Compound	Symmetry	Functional	Result
Zr2ZnN	R-3m	r2SCAN+SOC	density of states N(E) averaged over approximately EF ± 0.2 eV 0.469 states/eV per atom; mean Fermi speed 3.930 10⁵ m/s
Mg4HfAg5	P4/mmm	HISS	density of states N(E) averaged over approximately EF ± 0.2 eV 0.357 states/eV per atom